DFT results

Within PBEsol on HSE06 geometries, the N_{O}–Li_{i} complex in monoclinic HfO2 (charge +1, spin 1/2, on the O site with 3 Hf at a mean 2.08 Å, about C1 symmetry, nucleus: Hf with 6 O at 2.03 to 2.25 Å and 1 N at 2.22 Å, 2.22 Å from the atom with the most spin) (remark: this charge is never the stable one; the isotropic part lacks core polarization) is found to have a Hf-177 isotropic HFCC of -9.13 MHz and a ¹⁷⁷Hf dipolar HFC A_dip (A∥ = A_iso + 2A_dip) of 0.72 MHz.
An O atom (bonded to 4 In; 3.57 Å from the defect) at two interstitial H from a split H2 (charge 0; as one H on metal and a hydroxyl; the metals nearest to either H are In at 1.8 Å, Zn at 2.3 Å, Zn at 2.4 Å, In at 2.8 Å and In at 2.8 Å) in amorphous oxide of In and Zn in the atomic ratio 5:1 was studied in HSE06 on r²SCAN geometries (remark: such values missed their lab check; a learned potential made the glass), where its electric quadrupole coupling constant C_Q of the O-17 nucleus equals 3.57 MHz.
the reaction TiO(CH3CH(CH3)O)3* → TiO(CH3CH(CH3)O)2* + CH3CH(CH3)O* on N/Ti-terminated TiN(100) was studied in r²SCAN+rVV10//rev-vdW-DF2 (remark: this method puts whole depositions too far uphill), where its reaction energy at infinite separation of the adsorbed species equals 1.03 eV.
PtSSe(S-Pt-Se)/ZrS2, halfway between AbC AbC and AbC BcA, PtSSe on top and its atoms listed from the bottom (stacking listed bottom to top, anions in uppercase, layers strained to a common in-plane lattice constant) was studied in optB86b-vdW (remark: not checked against measurements; sensitive to the choice of valence shells), where its stacking energy relative to AbC AbC equals 36.98 meV per unit cell and its interlayer distance between facing atomic planes equals 3.001 Å.
N_Si substitutional defect at a 90° Shockley partial with C core in cubic SiC (space group F-43m, cubic) (Burgers vector 1/6⟨112⟩, line along ⟨110⟩, glide plane (111), core structure: glide set, with the double-period reconstruction, one defect per 12.3 Å of line) was studied in r2SCAN (remark: this method missed its lab check in Si), where its binding energy to the dislocation (positive = attractive) at a Fermi level 0.52 eV above the VBM equals 3.42 eV and its binding energy to the dislocation (positive = attractive) at a Fermi level 1.72 eV above the VBM equals 3.82 eV.
An O atom (bonded to 2 In and 2 Zn at 1.96 to 2.19 Å) in amorphous oxide with a metal composition of In:Ga:Zn = 5:1:6 (pristine, quenched model 5) was studied in LAK on r²SCAN geometries (remark: such values missed their lab check; a learned potential made the glass), where its electric quadrupole coupling constant C_Q of the O-17 nucleus equals -1.31 MHz.
Mg-for-Co substitution at the Si-terminated CoSi2(111) ∥ 2L graphene CSL interface (interfacial area of 1.10 nm² per solute, 3:7 surface-cell matching, rotated 10.9°, strains of 0.1% and 0.1% applied to the graphene) was studied in rev-vdW-DF2 (remark: the same calculation in r2SCAN missed its lab check; an idealized interface, with no sites tried inside the graphene), where its change in ideal cleavage energy per impurity atom with the impurity staying on graphene (Rice–Wang, negative if weakening) equals 2.11 eV.
Within rev-vdW-DF2//r²SCAN+rVV10, the etch step (*N)3SiF + H(g) → (*N)2SiHF + *N• (H• breaking the Si-N back bond, from the Si side) on a-Si3N4 (4.3 F nm⁻², 4.3 NH nm⁻²) (site Si initially bonded to F (1.58 Å), N (1.73 Å), N (1.77 Å) and N (1.80 Å), breaking the 1.80 Å bond, 1.16 nm² cell) (remark: r2SCAN+rVV10 missed its lab check on barriers; a lower path may exist; its edge-sharing tetrahedra may be unusually reactive; one patch of a glass that a learned potential made; one site of one small amorphous model; semilocal DFT tends to lower or remove radicals' barriers; the surface is metastable, as it has a lower form) is found to have a forward barrier from the adsorbed state of 0.42 eV, a transition-state energy relative to the separated reactants of 0.14 eV, a reverse barrier height of 0.81 eV and an overall Ea (max. rise from any state to a later state) of 0.42 eV.
Within r²SCAN ΔSCF on r²SCAN+rVV10 geometries, a Ru atom (in HORu; bonded to O, and to O of the surface) of the adsorbed product of the step O-Ru(C5H5)* + H2O + H2O → O-Ru(OH)* + CpH + H2O (earlier: RuCp2 binds at O-H and loses Cp as CpH) on α-cristobalite SiO2(101) surface with 4.9 single silanol groups per nm² (0.61 nm⁻² coverage) (remark: its lab check passed, but had no case like this; its calibration, in a metal, may not carry over; the product may have lower forms; less sure, as electrons probably drifted into a level that the hole pulls down; about the mean of a spin-split line; functionals disagree widely; less sure for a transition metal in a compound) is found to have a Ru 3d5/2 core ionization energy (relative to the vacuum level of the surface with no adsorbate, calibrated using one experimental peak) of 288.35 eV.
The reaction HCl(g) → HCl(surface, split or whole) on initially bare α-MoO3(010) slab carrying 0.8 adsorbed HCl per nm² (1.29 nm^2 surface supercell) was studied in HSE06//r²SCAN+rVV10 (remark: not checked against measurements; the slab may be too thin), where its mean reaction energy between zero coverage and this coverage equals 0.01 eV.
Within HSE06 on r²SCAN geometries, an O atom (neighbours Zn at 2.00 Å (which has 3 O), Zn at 2.10 Å (4 O), In at 2.10 Å (4 O), In at 2.35 Å (5 O); 2.47 Å from the defect) at an O vacancy holding two H (charge 0; as two H on metals; the missing O was bonded to 1 In, 1 Ga and 1 Zn; nearest metals Ga at 1.8 Å, Zn at 1.9 Å, In at 2.2 Å, Ga at 3.2 Å and Ga at 3.5 Å) in amorphous oxide with a metal composition of In:Ga:Zn = 3:2:1 (remark: such values missed their lab check; a learned potential made the glass; the sign means little, as η is near 1) is found to have an electric quadrupole coupling constant C_Q of the O-17 nucleus of 1.12 MHz and a η (EFG) of 0.95.
Within DD-PBE0 on HSE06 geometries, a Co_{Zr} center in monoclinic ZrO2 (space group P21/c, monoclinic) (charge 0, spin 5/2, about C1 symmetry, nucleus: O with 1 Co at 2.14 Å and 2 Zr at 2.26 to 2.29 Å, 2.14 Å from the atom with the most spin) is found to have a ¹⁷O isotropic hyperfine coupling constant of -17.4 MHz, an electron–nuclear dipolar coupling constant T for ¹⁷O (A∥ = A_iso + 2T) of -23.8 MHz, a ¹⁷O quadrupole coupling constant of -14.1 MHz and a spin-up minus spin-down electron count in the atom's Voronoi cell of 0.918 electrons.
An O atom (of a hydroxyl; neighbours Zn at 2.04 Å (which has 5 O), Zn at 2.06 Å (4 O), In at 2.21 Å (5 O); H at 0.984 Å; 0.98 Å from the defect) at two interstitial H from a split H2 (charge 0; as one H on metal and a hydroxyl; the metals nearest to either H are Zn at 1.7 Å, In at 2.1 Å, Zn at 2.5 Å, Zn at 2.5 Å and In at 2.7 Å) in amorphous InGaZnO4 (cooled at 270 K/ps) was studied in HSE06 ΔSCF on r²SCAN geometries (remark: a learned potential made the glass), where its core-electron binding energy shift ΔCEBE of O 1s from the O mean in the defect-free film equals 1.55 eV.
The etch step (*As)2(*AsBr)InBr → the surface without it + InBr(g) (InBr leaving; once the site has reacted with 1 Br2) on clean In0.5Ga0.5As(110) surface (1.46 nm^2 surface supercell) was studied in r²SCAN+rVV10 (remark: it's only for a move to another site; the alloy is an ordered stand-in; the saddle may be that of another motion), where its Bader charge of the reacting In atom in the activated complex equals 0.75 e.
The band of the symmetric C-H stretch of CH3 bonded to three Rh (one mode per cell) at the reacting site after the step InMe3 → InMe2* + Me* on Rh(111) (clean) (supercell cross-section 1.0 nm²) was studied in PBEsol (remark: not checked against measurements; the product may have lower forms), where its infrared intensity I⊥ (per cell, field perpendicular to the surface plane) equals 0.1 km/mol.
Within a collision-limit estimate on r²SCAN-D4//PBE0-D3(BJ), the gas-phase reaction Ga(OAc)3 → Ga(OAc)2 + OAc (remark: not checked against measurements) is found to have a log10 k∞ (s⁻¹), upper bound, 200 °C of -24.7, a log10 k∞ (s⁻¹), upper bound, 300 °C of -16.8 and a log10 k∞ (s⁻¹), upper bound, 400 °C of -11.2.